Simulation summary

| Crystal | Symmetry | System | Functional | Remark | Result |
|---|---|---|---|---|---|
| gas-phase reaction RuCp2 + Si(NH2)(OSiH3)3 → Ru(NH2)Cp + Si(OSiH3)3(cyclo[CHCHCHCHCH]) | - | second reactant: a molecular model of an amino group on oxide; surface modeled: silicon oxynitride | PBE0-D3(BJ)//ωB97X-D3(BJ) | not checked against measurements | H(products) − H(reactants) at 298 K 330.8 kJ/mol |
| diamond cubic Si | - | Se<sub>Si</sub>-Se<sub>Si</sub>, in its lowest form at each charge | r2SCAN meta-GGA | - | lowest eigenvalue of the elastic dipole tensor in charge state 0 (positive for lattice expansion) 4.0 eV; median of the three elastic dipole tensor eigenvalues for the defect with charge 0 (positive when the crystal tends to expand) 4.0 eV; highest principal component of the elastic dipole tensor, P<sub>max</sub> (charge state 0, positive for expansion of the host) 8.2 eV |
| alpha-quartz SiO<sub>2</sub> | - | B<sub>i</sub>, net spin 1 μB at charge 0 and 0 μB at charge -1, in a metastable form at charge 0 | r2SCAN meta-GGA | one charge is never the lowest (negative U); other motions may carry the capture; one vibration describes it poorly; such barriers missed their lab check, and real ones can be far lower | activation barrier for capture of an electron at charge 0, Marcus model 0.28 eV |
| reaction Mo((CH3)3CN)2(N(CH3)2)2* → Mo(CH3C(CH2)(CH3)N)((CH3)3CN)(N(CH3)2)2* + H* on Si-terminated tetragonal MoSi2(112) precovered with 1.8 (CH3)3CN per nm² | - | 1.65 nm² cell | rev-vdW-DF2 | this method missed its lab check on clean surfaces' barriers; the surface itself rearranges | forward activation barrier from the adsorbed reactant 2.04 eV; E<sub>TS</sub> relative to the gas-phase reactant 0.54 eV |
| cristobalite-like GeSe<sub>2</sub> | I-42d, tetragonal | Mo<sub>i</sub> | r²SCAN+rVV10 | - | nearest-neighbour Mo–Se distance, charge state +3 2.58 Å; nearest-neighbour Mo–Se distance, charge state +2 2.58 Å; nearest-neighbour Mo–Se distance, charge state +1 2.49 Å; nearest-neighbour Mo–Se distance, charge state 0 2.49 Å |
| a single Zr adatom at a close-packed step of Cu(100) | - | - | r²SCAN+rVV10 | the adatom is metastable, as it's lower once it enters or rearranges the surface | nearest-neighbour distance to Cu at the foot of the step 2.57 Å; atoms-in-molecules (Bader) charge at the step foot 1.28 e; absolute value of the Hirshfeld magnetic moment at the step's foot 0.00 μB |
| grain-boundary diffusion of Co along the (11-22)[1-100] symmetric tilt boundary of hcp Ru | - | - | DFT (PBEsol) | the same calculation in r2SCAN missed its lab check | segregation energy relative to the most stable site in bulk Ru (negative = favourable) -0.10 eV |
| Si2N2O | - | recoiling N atom, sinoite structure, axes c < b < a, bonded to 3 Si, 200-atom cell at 0 K, kicked about 3° off [001], 63° from pointing at a bonded neighbour, on a line that passes 0.2 Å from the N atom 4.8 Å ahead, one trajectory after a recoil of 61.6 eV | r²SCAN molecular dynamics | - | elapsed time t at peak PE 69.9 fs; PKA displacement at the potential energy maximum 3.39 Å; N–N distance of closest approach in the simulation cell 1.20 Å; shortest N-O interatomic distance in the supercell during the trajectory 2.01 Å; shortest N-Si interatomic distance in the supercell during the trajectory 1.01 Å; O–O distance of closest approach in the simulation cell 2.26 Å |
| bare Co(0001) | - | reaction WF4* → WF3* + F* (further dissociation; following WF6 → WF5* + F* and then WF5* → WF4* + F*; the grafted W is bonded to five Co of the surface), 0.84 nm² cell | transition-state theory on r²SCAN+rVV10 | not checked against measurements; a higher saddle may lie on the way | log10(k/s⁻¹) at 100 °C -7.1; log10(k/s⁻¹) at 200 °C -2.7; log10(k/s⁻¹) at 300 °C 0.1; log10(k/s⁻¹) at 400 °C 2.1 |
| a shorted capacitor of tetragonal (P4mm) PbZr0.5Ti0.5O3 (001) between Ru(0001) electrodes | - | 11 cation planes thick, ending in (Zr,Ti)O2, ordered alloy, hcp Ru strained to fit the film, abrupt single-domain model | PBEsol on r²SCAN+rVV10 geometries | the same calculation in HSE06 missed its lab check | electron injection barrier at the electrode from which the polarization points away 0.72 eV; electron barrier Φ<sub>e</sub> at the interface with positive bound polarization charge 0.48 eV; hole barrier height for polarization directed away from the interface 1.69 eV; hole Schottky barrier height with polarization pointing toward the interface 1.93 eV |
| N_O-H complex near the amorphous Al<sub>2</sub>O<sub>3</sub>/bixbyite In<sub>2</sub>O<sub>3</sub>(001) interface | - | 2.5 Å into the bixbyite In2O3 from interface 1 | HSE06 hybrid DFT | one site in one model; the passivant doesn't stay bonded at the defect; its depth differs with its charge | total spin magnetization in charge state +5 1 μB; maximum on-site spin moment from Hirshfeld partitioning, on N, charge state +5 0.50 μB |
| interstitial Ga near the interface of amorphous Al2O3 on amorphous InGaZn4O7 | - | 4.7 Å into the amorphous Al2O3 from interface 1, bonded to 5 O at charge +3, bonded to 1 Al + 2 O at charge +1, Fermi level at the VBM of amorphous InGaZn4O7, against α-Ga | r2SCAN meta-GGA | one site in one model; not checked against measurements | defect formation energy in charge state +1 -0.88 eV |
| Y<sub>2</sub>O<sub>3</sub>(111) (bixbyite, hydroxylated, bridging OH: 3.1 nm⁻²) | - | surface O atom (bonded to 3 Y, and to Zn of the adsorbate; 0.2 Å below the adsorbate-free surface's top heavy atom) beside the adsorbed product of the step O-H* + ZnEt2 → O-ZnEt* + C2H6, coverage 0.52 per nm² | r²SCAN ΔSCF on r²SCAN+rVV10 geometries | its lab check passed, but had no case like this; the product may have lower forms | O 1s core-level binding energy (CLBE, from the surface's pre-adsorption vacuum level, aligned to one measured peak) 533.50 eV; O 1s relative binding energy (substrate line set to zero) 0.61 eV; initial-state O 1s chemical shift referenced to the substrate signal 0.53 eV; ΔBE_final(O 1s) vs. substrate peak 0.08 eV |
| clean (100) surface of TiN | - | C atom (in C6H18N3Sn; bonded to 3 H and N; one of 6 alike) of the adsorbed product of the step Sn(NMe2)4 → Sn(NMe2)3* + NMe2*, coverage 0.86 per nm² | r²SCAN on r²SCAN+rVV10 geometries | the product may have lower forms; the hole is probably overscreened in this small cell | Bader charge of C with the core hole (hole charge included) -0.83 e; increase in the adsorbate's Bader electron population with the core hole (an overestimate of the charge transfer) 0.53 |
| HfO2 | Pca21 | F on O's site next to F on O's site, charge +1, spin 1/2, on the O site with 3 Hf at a mean 2.10 Å and the O site with 3 Hf at a mean 2.10 Å, about C1 symmetry, nucleus: F with 3 Hf at 2.14 to 2.31 Å, part of the defect, 2.31 Å from the atom with the most spin | HSE06 hybrid DFT | this charge is never the stable one; the electron may be partly the host's own; in a test radical the isotropic part was over 25% off the all-electron value | smallest-magnitude principal value of the ¹⁹F hyperfine tensor 150 MHz; ¹⁹F hyperfine A-tensor eigenvalue with the second-largest absolute value 151 MHz; largest-magnitude ¹⁹F HFC tensor principal component 249 MHz; core-polarization contribution to the isotropic ¹⁹F hyperfine constant -17.9 MHz |
| subsurface interstitial H under the Si/Ti-terminated C54-TiSi2(131) surface | - | axes a < b < c, 1.4 H atoms/nm², most stable site 2.15 to 4.3 Å deep | rev-vdW-DF2 | this method missed its lab check on pure metals | incorporation energy of H with μ_H = ½ E(H<sub>2</sub>) (gas-phase molecule, negative if exothermic) 0.42 eV; energy with respect to surface-adsorbed H 0.70 eV |
| Pt | Fm-3m, cubic | iron as a solute on the (111) face, unreconstructed, with the B step (close-packed, with a triangular microfacet), on the vicinal (332) surface with terraces 12.8 Å wide, one Fe per 8.3 Å of step, with Fe in place of a top-layer Pt atom at the step's foot | RPBE on rescaled PBEsol geometries | - | μ(Fe) 3.4 μB |
| W-site B in amorphous Ni<sub>55</sub>W<sub>45</sub> | - | mean over sites | r2SCAN meta-GGA | a learned potential made the glass | B Bader charge -0.70 e; QTAIM atomic volume of B 10.0 Å^3; B magmom 0 μB; first-neighbour distance of the B atom 2.13 Å |
| α-Al<sub>2</sub>O<sub>3</sub> | - | Mn<sub>Al</sub>, charge -1, spin 5/2, about C3 symmetry, nucleus: Al with 6 O at 1.90 to 1.93 Å, 2.76 Å from the atom with the most spin | PBEsol on HSE06 geometries | - | quadrupole coupling constant C<sub>Q</sub>(²⁷Al) 1.19 MHz; Voronoi spin population of the atom 0.001 electrons |
| wurtzite GaN | - | F<sub>N</sub>-As<sub>N</sub>, charge +1, spin 1/2, about C1 symmetry, nucleus: Ga with 4 N at 1.93 to 1.95 Å, 5.1 Å from the atom with the most spin | DD-PBE0 on HSE06 geometries | this charge is never the stable one | e²qQ/h for ⁶⁹Ga -5.56 MHz; Voronoi spin population of the atom 0.008 electrons |
| solid Sc(C12H24N3)3 (C12H24N3 has SMILES CC(C)N=C([N-]C(C)C)N1CCCCC1) | - | molecular crystal, space group P-1, 2 formula units per primitive cell, hypothetical packing copied from the Ce analogue | r²SCAN-D4//rev-vdW-DF2 | the same calculation in rev-vdW-DF2 missed its lab check on differences between like compounds | sublimation energy at 0 K without ZPE 151.7 kJ/mol; enthalpy of sublimation at 298 K, estimated as the static sublimation energy minus 2RT 146.7 kJ/mol; static sublimation energy (D4 dispersion term only) 119.6 kJ/mol |
| gas-phase ligand exchange via proton transfer TaF<sub>5</sub> + CH<sub>3</sub>C(O)OH → Ta(CH<sub>3</sub>C(O)O)F<sub>4</sub> + HF | - | - | CCSD(T)//ωB97X-D3(BJ) | the same calculation in ωB97M-V missed its lab check on activation energies; the saddle lies below the separated products; its basis overbinds saddles with such heavy atoms, so the barrier is probably too low | activation enthalpy at 298 K relative to the separated reactants on the singlet surface -27.2 kJ/mol |
| WC | P-6m2, hexagonal | Ga solute, rich limits set by the pure elements or spontaneous vacancies, ignoring other compounds | PBEsol on r²SCAN geometries | the same calculation in r2SCAN missed its lab check | equilibrium activation energy for diffusion by the W vacancy mechanism, relative to its most stable site (W-rich limit) 9.50 eV; W-rich equilibrium activation enthalpy of diffusion via V_C, with its most stable site as the zero of energy 5.47 eV; C-rich equilibrium activation enthalpy of diffusion via V_W, with its most stable site as the zero of energy 9.00 eV; equilibrium activation energy for diffusion by the C vacancy mechanism, relative to its most stable site (C-rich limit) 6.94 eV |
| 4H-SiC | P63mc | Si on C's site next to vanadium (V, which isn't a vacancy) on Si's site, 4H polytype, charge 0, spin 1/2, on the quasi-cubic site of C and the quasi-cubic site of Si, about C1 symmetry, nucleus: V with 4 C at 1.90 to 2.40 Å and 2 Si at 2.28 to 2.61 Å, part of the defect and with the most spin | r²SCAN on HSE06 geometries | transition-metal guests' couplings missed their lab check; the orbital term is left out, and may be large | isotropic ⁵¹V hyperfine coupling constant -1.35 MHz; vanadium-51 axial hyperfine parameter b (with A∥ = a + 2b) -71.6 MHz |